{"formula": "bare a-InGaZnO4", "case": "reaction TiCl4 → TiCl3* + Cl* (dissociative adsorption), simulation box cross-sectional area: 1.16 nm2", "xc": "r2SCAN+rVV10", "remark": "one patch of a glass that a learned potential made; charges from the smooth valence density", "Bader net charge of the atoms supplied by the gas, at the transition state [e]": -0.15, "Q_Bader (gas-derived atoms, adsorbed products) [e]": -0.13}